{"compound": "SiC", "space_group": "Imm2", "system": "+1.6% biaxial strain in the (100) plane", "observed": "unstrained SiC (4H, P63mc): thermal conductivity 5 W/(cm K)", "method": "PBEsol", "lowest optical phonon at the zone centre (negative if imaginary) [cm⁻¹]": 251.9, "mean lattice thermal conductivity at 300 K [W/(m K)]": 175.6, "mean lattice thermal conductivity at 300 K with a single isotope of each element [W/(m K)]": 189.9}
{"compound": "AgPbBr₂Cl", "space_group": "Pm", "method": "PBEsol", "volume [Å³ per atom]": 35}
{"compound": "ScAl₄As₅", "space_group": "I-4", "method": "r2SCAN", "remark": "without LO-TO splitting", "highest zone-center phonon frequency [cm⁻¹]": 344}
{"compound": "AgPd5Al4", "space_group": "P4/mmm", "method": "LDA", "formation energy [eV per atom]": -0.8}
{"compound": "ZrNbZn", "space_group": "I4mm", "method": "PBEsol", "remark": "without LO-TO splitting", "highest zone-center phonon frequency [cm⁻¹]": 207}
{"compound": "CuCdInS₃", "space_group": "Cm", "method": "r2SCAN", "formation energy [eV per atom]": -0.7}
{"compound": "ZnPbSn₂P₃Sb", "space_group": "P1", "method": "PET-OMAD-S (machine-learned potential)", "remark": "without LO-TO splitting", "highest zone-center phonon frequency [cm⁻¹]": 326}
{"compound": "CuPt-type InAlP₂", "system": "+2% strain along [0001], no Poisson relaxation", "method": "MACE-MPA-0 (machine-learned potential)", "energy relative to the unstrained cell [meV/atom]": 4.469, "uniaxial stress, positive in tension [GPa]": 3.000}
{"compound": "Co2Pt", "space_group": "P-3m1", "method": "r2SCAN", "net magnetic moment [μB per atom]": 1.3}
{"compound": "In3Ga2AlN6", "space_group": "Pmm2", "method": "PBEsol", "remark": "without LO-TO splitting", "highest zone-center phonon frequency [cm⁻¹]": 687}
{"compound": "LaAgNiZn", "space_group": "R3m", "method": "r2SCAN", "density [g/cm³]": 7.589, "mean distance to the nearest neighbour [Å]": 2.683, "lattice constant a [Å]": 4.350, "lattice constant c [Å]": 14.86, "mean distance from the Ag site to its 10 nearest neighbours [Å]": 2.878}
{"compound": "TaNbBi₂O₁₀", "space_group": "Amm2", "method": "HSE06", "calculated band gap [eV]": 3.1}
{"compound": "copper(I) chromite", "space_group": "Cmcm", "system": "-3% [100] uniaxial strain", "method": "optPBE-vdW", "net magnetic moment [μB per atom]": 0.0}
{"compound": "BeHgPb2As4", "space_group": "I-42m", "method": "PET-MAD-S 1.6 (machine-learned potential)", "lowest optical phonon at the zone centre (negative if imaginary) [cm⁻¹]": 40.98}
{"compound": "hafnium triselenide", "space_group": "P2₁/m", "method": "r2SCAN+D3(BJ)", "mean distance from Se to its nearest neighbour [Å]": 2.472}
{"compound": "GaAl₃N₄", "space_group": "R3m", "method": "r2SCAN", "volume [Å³ per atom]": 11}
{"compound": "InCuSn", "space_group": "F-43m", "method": "PBEsol", "resistivity at 300 K [μΩ cm]": 8}
{"compound": "BaScAgTe₃", "space_group": "Cmcm", "method": "r2SCAN", "formation energy [eV per atom]": -1.4}
{"compound": "RbIn₂BiI₆", "space_group": "R3", "method": "HSE06", "calculated smallest direct gap [eV]": 2.624}
{"compound": "Pb4SiGe3", "space_group": "P3m1", "method": "optB88-vdW", "volume [Å³ per atom]": 33}
{"compound": "HfAuGa", "space_group": "F-43m", "system": "+2% (001) biaxial strain", "method": "PBEsol", "volume [Å³ per atom]": 20}
{"compound": "InGa2AlAs4", "space_group": "R3m", "method": "PBEsol", "remark": "without LO-TO splitting", "highest zone-center phonon frequency [cm⁻¹]": 360}
{"compound": "InGa₃PSbAs₂", "space_group": "Pmm2", "method": "PET-MAD-S 1.6 (machine-learned potential)", "formation energy [eV per atom]": -0.4}
{"compound": "Ge5SnS5Te", "space_group": "P3m1", "system": "-3.6% biaxial strain in the (0001) plane, other dimensions held", "method": "rVV10", "mean distance to the nearest neighbour [Å]": 2.601, "shortest distance from Sn to its first shell of neighbours [Å]": 2.992, "longest distance from Sn to its first shell of neighbours [Å]": 2.992}